formula  space group  theory  shear modulus [GPa]  E-modulus [GPa]  Poisson's ratio (μ)  crystal density [g/cm^3]  bulk modulus B [GPa]  universal anisotropy index (5G_V/G_R + K_V/K_R − 6)
YMn8Fe4  Cm, No. 8  r²SCAN  65.1  154  0.18  6.72  80.9  0.29